Simulation summary

[r2SCAN+rVV10] Ta2BP in No. 166: formation enthalpy = -0.7 eV/atom
[RPBE] Mg2ZnCdW4O16 in C2 (remark: doubtful: it includes the strain energy of another functional's geometry): formation enthalpy = -2.0 eV/atom
[LAK] HfTiW2O8 in No. 1 (remark: doubtful: it includes the strain energy of another functional's geometry): formation enthalpy = -2.7 eV/atom
[MS2] NbS (niobium monosulfide) in No. 187 (remark: doubtful: it includes the strain energy of another functional's geometry): formation enthalpy = -1.0 eV/atom